Computed values

At the GGA-PBEsol level, Mg₃Ir₂CuIn₃ in P6̄2m, #189 shows a formation energy of -0.2 eV atom⁻¹.
At the HSE level, K₃Ba₆Bi₂SbO₃ in C2/m, #12 shows a formation energy of -1.6 eV atom⁻¹.
According to vdW-DF2, Ca₄PdIn in C2/c, #15 (remark: doubtful: it includes the strain energy of another functional's geometry) has a formation energy of -0.5 eV atom⁻¹.
At the LDA level, CdZn₃S₂Te₂ in P3m1, #156 (remark: doubtful: it includes the strain energy of another functional's geometry) shows a formation energy of -0.5 eV atom⁻¹.
According to LDA, InGa₇Al₂As₂Sb₈ in Pm, #6 (remark: doubtful: it includes the strain energy of another functional's geometry) has a formation energy of -0.1 eV atom⁻¹.
According to HSE, HfAgZn in P4/nmm, #129 (remark: doubtful: it includes the strain energy of another functional's geometry) has a formation energy of -0.1 eV atom⁻¹.
At the HSE level, Pt₅Zn₄Ga in P4/mmm, #123 (remark: doubtful: it includes the strain energy of another functional's geometry) shows a formation energy of -0.7 eV atom⁻¹.
At the SevenNet-0 (machine-learned potential) level, Ag₃Au₅Al₆ in Amm2, #38 shows a formation energy of -0.3 eV atom⁻¹.
According to r²SCAN, Hf3ZrAu4In2 in Amm2 has a formation energy of -0.5 eV atom⁻¹.
At the vdW-DF3-opt2 level, VRh₃Ga₂ in P4/mmm, #123 (remark: doubtful: it includes the strain energy of another functional's geometry) shows a formation energy of -0.5 eV atom⁻¹.
At the rev-vdW-DF2 level, Pd10Sn2Te3Se in Amm2 shows a formation energy of -0.4 eV atom⁻¹.
According to LDA, Sc₃BiS₆ in P2₁/m, #11 has a formation energy of -1.8 eV atom⁻¹.
At the r²SCAN level, LaYSi₂ in Amm2, #38 shows a formation energy of -0.8 eV atom⁻¹.
At the PET-OMat-S (machine-learned potential) level, YNiZn3 in P21/m shows a formation energy of -0.3 eV atom⁻¹.
According to AM05, K₂PdS₂ in Cmc2₁, #36 (remark: doubtful: it includes the strain energy of another functional's geometry) has a formation energy of -0.9 eV atom⁻¹.
According to MACE-MPA-0 (machine-learned potential), SnTeO5 in C2/c has a formation energy of -1.2 eV atom⁻¹.
At the r²SCAN level, ThIr₂Ge₂ in P4/nmm, #129 shows a formation energy of -0.9 eV atom⁻¹.
According to HSE, PdPtGe in I4̄m2, #119 (remark: doubtful: it includes the strain energy of another functional's geometry) has a formation energy of -0.6 eV atom⁻¹.
At the r²SCAN level, Mg2TeS in Cm shows a formation energy of -1.3 eV atom⁻¹.
According to r²SCAN, BeHg₃S₄ in Amm2, #38 (remark: doubtful) has a formation energy of -0.4 eV atom⁻¹.
According to MACE-MPA-0 (machine-learned potential), ordered Sn₀.₅Si₀.₅O₂ in P6₃mc, #186 has a formation energy of -2.1 eV atom⁻¹.
At the GGA-PBEsol level, NiCu₂Al₂ in Cm, #8 shows a formation energy of -0.3 eV atom⁻¹.
At the MACE-MPA-0 (machine-learned potential) level, VPt₃Zn₂ in P4/mmm, #123 shows a formation energy of -0.6 eV atom⁻¹.
At the r²SCAN level, TiNb2Si2 in P4/mbm shows a formation energy of -0.8 eV atom⁻¹.
According to r2SCAN+D3(BJ), YAu₂Al₂ in I4/mmm, #139 has a formation energy of -0.8 eV atom⁻¹.
At the GGA-PBEsol level, V₄ZnGeC₂ in P6̄m2, #187 shows a formation energy of -0.5 eV atom⁻¹.
In experiments on TlNO2 (cubic, Pm-3m), the formation enthalpy is -142 kJ/mol, or -0.368 eV/atom (298 K). According to MACE-MPA-0 (machine-learned potential), TlNO2 in P3121 has a formation energy of -0.6 eV atom⁻¹.
According to N12, Ba₈ZnHg₃As₂P₆ in P1, #1 (remark: doubtful: it includes the strain energy of another functional's geometry) has a formation energy of -0.7 eV atom⁻¹.
At the r²SCAN level, La₃Ir₂PtSn₃ in P6̄2m, #189 shows a formation energy of -1.0 eV atom⁻¹.
According to rMS-RPBEl, post-perovskite CaIrO₃ (remark: doubtful: it includes the strain energy of another functional's geometry) has a formation energy of -1.5 eV atom⁻¹.
At the GGA-PBEsol level, Li4CuNBr2 in Immm shows a formation energy of -1.0 eV atom⁻¹.
At the PET-OMAD-S (machine-learned potential) level, MgPd₆Zn₅ in Cmmm, #65 shows a formation energy of -0.6 eV atom⁻¹.